ZnInNO (space group Pca21), (100) surface, 11.7 Å film | r2SCAN+D3(BJ)-ATM | surface energy per unit area: 1.38 J/m^2
Cu₂HgGeSe₂Te₂ (space group Fmm2, orthorhombic), (110)-oriented surface, slab thickness = 6.0 Å | HSE (remark: doubtful: it includes the strain energy of another functional's geometry) | surface energy per unit area: 0.42 J/m^2
ZrTiGe2O8 (space group Cmm2), (100) surface, 9.6 Å film | PET-OMAD-S+D3(BJ) (machine-learned potential) | surface energy per unit area: 1.40 J/m^2
ordered HfAs₀.₅P₀.₅ (space group R3m, rhombohedral), (112̄0)-oriented surface, slab thickness = 10.9 Å | HSE (remark: doubtful: it includes the strain energy of another functional's geometry) | surface energy per unit area: 1.91 J/m^2
TiW₂NbO₈ (space group Cmmm, orthorhombic), (010)-oriented surface, slab thickness = 10.3 Å | HSE (remark: doubtful: it includes the strain energy of another functional's geometry) | surface energy per unit area: 1.18 J/m^2
Rb2KCoH6 (space group Fm-3m), (110) surface, 11.7 Å film | r²SCAN | surface energy per unit area: 0.44 J/m^2
In₃B₂PAs₄ (space group Imm2, orthorhombic), (100)-oriented surface, slab thickness = 7.6 Å | HISS (remark: doubtful: it includes the strain energy of another functional's geometry) | surface energy per unit area: 0.47 J/m^2
Zr₂Ge (space group I4/mmm, tetragonal), (100)-oriented surface, slab thickness = 3.9 Å | PET-OMat-S (machine-learned potential) | surface energy per unit area: 1.64 J/m^2
TaAu₂Cu (space group P4mm, tetragonal), (110)-oriented surface, slab thickness = 10.1 Å | r2SCAN+SOC (remark: doubtful: it includes the strain energy of another functional's geometry) | surface energy per unit area: 1.73 J/m^2
Ti₆CoCu₅ (space group Cmm2, orthorhombic), (010)-oriented surface, slab thickness = 12.9 Å | HSE (remark: doubtful: it includes the strain energy of another functional's geometry) | surface energy per unit area: 1.78 J/m^2
ordered InAs₀.₂₅Sb₀.₇₅ (space group C2/m, monoclinic), (010)-oriented surface, slab thickness = 10.4 Å | BEEF-vdW (remark: doubtful: it includes the strain energy of another functional's geometry) | surface energy per unit area: 0.38 J/m^2
TiMoSn (space group I4/mmm, tetragonal), (110)-oriented surface, slab thickness = 4.4 Å | SCAN+rVV10 (remark: doubtful: it includes the strain energy of another functional's geometry) | surface energy per unit area: 1.82 J/m^2
Sc6RuP2 (space group P-62m), (10-10) surface, 6.2 Å film | r²SCAN | surface energy per unit area: 1.03 J/m^2
RhPdO₂ delafossite, (101̄0)-oriented surface, slab thickness = 5.2 Å | rev-vdW-DF2 (remark: doubtful: it includes the strain energy of another functional's geometry) | surface energy per unit area: 1.76 J/m^2
Mo₃Ru₅ (space group P6̄m2, hexagonal), (112̄0)-oriented surface, slab thickness = 5.5 Å | HISS (remark: doubtful: it includes the strain energy of another functional's geometry) | surface energy per unit area: 3.11 J/m^2
HfTi₂MoN₄ (space group P3̄m1, trigonal), (112̄0)-oriented surface, slab thickness = 7.3 Å | optB88-vdW (remark: doubtful: it includes the strain energy of another functional's geometry) | surface energy per unit area: 2.49 J/m^2